DFT results

Task: estimate the HSE06 with spin–orbit coupling result for mobile holes (h⁺) in calcium ferrite-type Al₂CaO₄ (space group #62).
Answer: highest power factor over relaxation time (300 K) 7.5 ×10¹⁰ W/(m K² s), highest power factor over relaxation time (600 K) 15 ×10¹⁰ W/(m K² s) and highest power factor over relaxation time (900 K) 23 ×10¹⁰ W/(m K² s)

Task: estimate the DFT-r2SCAN result for EuLiP₄O₁₂ (space group #15) (at 300 K).
Answer: lattice thermal conductivity (a) 2.9 W/(m K), lattice thermal conductivity (b) 2.5 W/(m K) and lattice thermal conductivity (c) 2.3 W/(m K)

Task: estimate the DFT-r2SCAN result for WNbLiO₆ (space group #113).
Answer: highest mode slope 3.6 cm-1/GPa, highest mode Gruneisen parameter 0.42, least Gruneisen parameter of modes from 50 cm-1 -3.3 and bulk modulus 113 GPa

Q: What does HSE06 with spin–orbit coupling give for NaSb (space group #14)?
A: The undoped Seebeck coefficient (best conducting, 600 K) is -443 μV/K, the undoped Seebeck coefficient (best conducting, 900 K) is -267 μV/K, the undoped Seebeck coefficient (second, 600 K) is -308 μV/K, the undoped Seebeck coefficient (second, 900 K) is -279 μV/K, the undoped Seebeck coefficient (third, 600 K) is -165 μV/K and the undoped Seebeck coefficient (third, 900 K) is -107 μV/K.

Task: estimate the DFT-r2SCAN result for rutile SnO₂ (at 600 K).
Answer: lattice thermal conductivity within one 100 nm grain (a) 11 W/(m K), lattice thermal conductivity within one 100 nm grain (b) 11 W/(m K) and lattice thermal conductivity within one 100 nm grain (c) 17 W/(m K)

Q: What does r2SCAN+rVV10 give for Hg2WO4 (space group C2/c) (at 300 K)?
A: The frequency below which heat is carried (50%) is 33 cm-1 and the frequency below which heat is carried (90%) is 217 cm-1.

Task: estimate the r2SCAN+rVV10 result for SnInTe (space group #166) (at 300 K).
Answer: median free path (heat carriers) 79 nm, median speed (heat carriers) 1.5 km/s and median lifetime (heat carriers) 50 ps

Q: What does DFT-r2SCAN give for SnCs₃F₇ (space group #127)?
A: The formation energy is -2.98 eV/atom.